a single Cu adatom on one layer of pseudomorphic Au on Ru(0001)
functional: r2SCAN+rVV10
remark: the added element's arrangement is assumed
distance to the nearest Au atom (at the easiest hop's saddle): 2.48 Å
height above the clean surface's outermost atom (at the easiest hop's saddle): 1.96 Å
Bader charge (at the easiest hop's saddle): 0.30 e
magnitude of its Hirshfeld spin moment (at the easiest hop's saddle): 0.00 μB